Calculated properties

Within r2SCAN, interstitial silicon (Si$_{i}$) in β-silicon nitride (total spin moment of 1 μB in the +3 charge state and 0 μB in the +2 charge state, with a metastable structure in the +2 charge state) (remark: one charge would lose its carrier to a band; from an extrapolated curve; such values missed their lab check) is found to have an E$_{rel}$ (q = +3, from the q = +2 geometry) of 1.04 eV and a HR factor, q = +3, starting at the q = +2 geometry of 18. Within DD-r²SCAN, interstitial Ti in 4H-SiC [P63mc] (net spin 2 μB at charge +2 and 3 μB at charge +1) (remark: such values missed their lab check) is found to have an E$_{rel}$ (q = +2, from the q = +1 geometry) of 0.37 eV, a HR factor, q = +2, starting at the q = +1 geometry of 5.2, an effective phonon energy ħΩ in charge state +2, along the +2/+1 configuration coordinate of 62 meV, an E$_{rel}$ (q = +1, from the q = +2 geometry) of 0.34 eV, a HR factor, q = +1, starting at the q = +2 geometry of 4.9 and an effective phonon energy ħΩ in charge state +1, along the +2/+1 configuration coordinate of 61 meV. Within HSE06, interstitial B in diamond cubic Si [Fd-3m] (net spin 1 μB at charge 0 and 0 μB at charge -1) (remark: one charge is never the lowest (negative U); such values missed their lab check) is found to have an E$_{rel}$ (q = 0, from the q = -1 geometry) of 0.25 eV, a HR factor, q = 0, starting at the q = -1 geometry of 12, an effective phonon energy ħΩ in charge state 0, along the 0/-1 configuration coordinate of 22 meV, an E$_{rel}$ (q = -1, from the q = 0 geometry) of 0.24 eV, a HR factor, q = -1, starting at the q = 0 geometry of 11 and an effective phonon energy ħΩ in charge state -1, along the 0/-1 configuration coordinate of 21 meV. Within HISS, a nitrogen atom occupying an oxygen lattice site (N$_{O}$) in IGZO [P2/m, No. 10] (cation-ordered structure, O site coordinated by 3 In + 1 Zn, average distance 2.12 Å, total magnetic moment 1 μB for q = +4 and 2 μB for q = +3, metastable configuration for q = +3) (remark: it has rearranged away from the named sites; one charge is never the lowest (negative U); an unsure charge correction; such values missed their lab check) is found to have an E$_{rel}$ (q = +4, from the q = +3 geometry) of 1.21 eV, a HR factor, q = +4, starting at the q = +3 geometry of 49, an effective phonon energy ħΩ in charge state +4, along the +4/+3 configuration coordinate of 21 meV, an effective phonon energy ħΩ in charge state +3, along the +4/+3 configuration coordinate of 20 meV and a FWHM at 0 K of the luminescence from hole capture by a centre of charge +3 of 0.47 eV. A rhodium atom occupying an aluminum lattice site (Rh$_{Al}$) in alpha-alumina [R$\bar{3}$c, No. 167] (total spin moment of 2 μB in the -2 charge state and 1 μB in the -3 charge state) was studied in HSE06 (remark: one charge is never the lowest (negative U); from an extrapolated curve; such values missed their lab check), where its E$_{rel}$ (q = -3, from the q = -2 geometry) equals 2.16 eV. Interstitial F in monoclinic HfO2 [P21/c] (net spin 2 μB at charge +1 and 1 μB at charge 0, in a metastable form at charge 0) was studied in HSE06 (remark: the same atoms are lower as another defect; from an extrapolated curve; such values missed their lab check), where its E$_{rel}$ (q = +1, from the q = 0 geometry) equals 1.35 eV and its HR factor, q = +1, starting at the q = 0 geometry equals 43. Within DD-r²SCAN, an arsenic atom occupying a silicon lattice site (As$_{Si}$) in alpha-quartz silica [P3$_{2}$21, No. 154] (total spin moment of 1 μB in the 0 charge state and 0 μB in the -1 charge state) (remark: one charge is never the lowest (negative U); such values missed their lab check) is found to have an E$_{rel}$ (q = 0, from the q = -1 geometry) of 1.72 eV, a HR factor, q = 0, starting at the q = -1 geometry of 44, an effective phonon energy ħΩ in charge state 0, along the 0/-1 configuration coordinate of 34 meV, an E$_{rel}$ (q = -1, from the q = 0 geometry) of 2.02 eV, a HR factor, q = -1, starting at the q = 0 geometry of 47 and an effective phonon energy ħΩ in charge state -1, along the 0/-1 configuration coordinate of 38 meV. A gallium–nitrogen divacancy (V$_{Ga}$–V$_{N}$) in wurtzite gallium nitride (total spin moment of 0 μB in the 0 charge state and 1 μB in the -1 charge state) was studied in HISS (remark: a lower electronic state was found; such values missed their lab check), where its E$_{rel}$ (q = 0, from the q = -1 geometry) equals 2.62 eV and its E$_{rel}$ (q = -1, from the q = 0 geometry) equals 1.36 eV.